First-principles data

compound; case; theory; remark; result
RuH(PF3)(ads) → Ru(PF3)(ads) + H(ads) on Al-terminated RuAl(100); -; optB88-vdW//rev-vdW-DF2; this method puts whole depositions too far uphill; reaction energy with each species adsorbed separately 0.34 eV
HCO* → CH* + O* on the Si-terminated C54-TiSi2(111) surface; -; rev-vdW-DF2; not checked against measurements; reaction energy with each species adsorbed separately -1.31 eV
a-Si3N4 with an areal density of 4.3 per nm² for NH2 and 4.3 per nm² for NH; reaction N-H* + HBpin → N-B(pin)* + H2 (HBpin = pinacolborane), in-plane cell area 1.16 nm²; optB88-vdW//r²SCAN+rVV10; "not checked against measurements; its edge-sharing tetrahedra may be unusually reactive; one patch of a glass that a learned potential made; the slab has a lower form"; "reaction energy to the adsorbed products, relative to the separated reactants -1.33 eV; reaction energy between isolated reactants and isolated products -1.24 eV; reaction energy between isolated reactants and isolated products, surface annealed -1.33 eV; energy cost of desorbing the volatile by-product 0.09 eV"
reaction Ru(tmm)(CO)3* → Ru(CH2C(CH)CH2)(CO)3* + H* on Ru(10-11); tmm: trimethylenemethane; r²SCAN+rVV10//rev-vdW-DF2; this method puts whole depositions too far uphill; reaction energy with each species adsorbed separately -0.79 eV
dried amorphous SiO2, with strained, exposed Si and 1.4 free OH per nm²; reaction AsH3 → AsH2* + H* (opening one of the surface's Si-O bonds), 1.45 nm² cell; rev-vdW-DF2//r²SCAN+rVV10; "not checked against measurements; one patch of a glass that a learned potential made; the slab has a lower form"; reaction energy to the adsorbed products, relative to the separated reactants -0.55 eV
Si3H8(ads) → SiH3SiH2SiH2(ads) + H(ads) on Si-terminated Mo3Si(110); -; r²SCAN+rVV10//rev-vdW-DF2; "not checked against measurements; an adsorbate has partly split"; reaction energy with each species adsorbed separately -0.14 eV
the reaction MoO(OH)I2* → MoOI2* + OH* on Mo(321); -; optB88-vdW//rev-vdW-DF2; "this method puts whole depositions too far uphill; a bond is so stretched that an adsorbate may be little more than its pieces"; reaction energy with each species adsorbed separately -0.61 eV
Cu native-oxide surrogate, Cu2O(100) with 5.6 bridging OH per square nanometer; "reaction Hf(NMe2)4 → Hf(NMe2)3* + NMe2* (Hf(NMe2)4 = tetrakis(dimethylamido)hafnium) at a full inhibitor layer of acetic acid (bound by AcOH + OH* → C2H3O2* + H2O; 5.6 per nm²), in-plane cell area 1.43 nm²"; rev-vdW-DF2//r²SCAN+rVV10; "not checked against measurements; a surface atom is drawn up, over an unknown barrier; in the adsorbed product the ligand only bridges to the surface"; reaction energy to the adsorbed products, relative to the separated reactants 1.73 eV
surface reaction Al(N(CH3)2)[MeC(NMe)2]* → Al(N(CH3)2)* + MeC(NMe)2* on RhAl(110) terminated by Al and Rh; Me-amd: N,N'-dimethylacetamidinate; rev-vdW-DF2; this method puts whole depositions too far uphill; reaction energy with each species adsorbed separately 0.57 eV
SiH2F(ads) → SiHF(ads) + H(ads) on Si-terminated CoSi2(111); -; optB88-vdW//rev-vdW-DF2; not checked against measurements; reaction energy with each species adsorbed separately -0.23 eV
scission of surface-bound Ir(CH2CHCH2)(CH2CCH2) into surface-bound Ir(CH2CHCH2) and CH2CCH2 on Ir(111); -; r²SCAN+rVV10//rev-vdW-DF2; this method puts whole depositions too far uphill; reaction energy with each species adsorbed separately 0.05 eV
RhCl2* ⟶ RhCl* + Cl* at the Si-terminated (011) facet of RhSi (MnP structure type, lattice constants b < a < c); -; RPBE//rev-vdW-DF2; this method puts whole depositions too far uphill; reaction energy with each species adsorbed separately -0.67 eV
bare TiN(100) surface; "reaction [C6H5S]* + Ru(tmm)(CO)3 → [C6H5S]Ru(tmm)(CO)2* + CO (Ru(tmm)(CO)3 = tricarbonyl(trimethylenemethane)ruthenium) at a full inhibitor layer of benzenethiol (bound by PhSH → C6H5S* + ½ H2; 2.8 per nm²), in-plane cell area 1.78 nm²"; optB88-vdW//r²SCAN+rVV10; not checked against measurements; reaction energy to the adsorbed products, relative to the separated reactants -0.12 eV
CHCNH2(ads) → CCNH2(ads) + H(ads) on NiSi(111) with mixed Ni/Si termination; -; optB88-vdW//rev-vdW-DF2; not checked against measurements; reaction energy with each species adsorbed separately 0.32 eV
the reaction MoO2* → MoO* + O* on Mo/Si-terminated tetragonal MoSi2(110); -; r²SCAN+rVV10//rev-vdW-DF2; this method puts whole depositions too far uphill; reaction energy with each species adsorbed separately 0.89 eV
N–H bond scission in NH* to give N* and H* on Hf/N-terminated HfN(100); -; RPBE//rev-vdW-DF2; "not checked against measurements; the program warned about an electronic state"; reaction energy with each species adsorbed separately 1.05 eV